First-principles data

formula; space group; system; method; remark; ²⁹Si isotropic hyperfine coupling constant [MHz]; anisotropic ²⁹Si hyperfine constant b (A∥ = a + 2b) [MHz]
diamond cubic Si; Fd-3m; B on Si's site next to interstitial Cr, charge +1, spin 2, about Cs symmetry, nucleus: Si with 4 Si at 2.35 to 2.46 Å and 1 Cr at 2.47 Å, 2.47 Å from the atom with the most spin, mean of 2 alike; r2SCAN on HSE06 geometries; the isotropic part lacks core polarization; 9.37; -1.35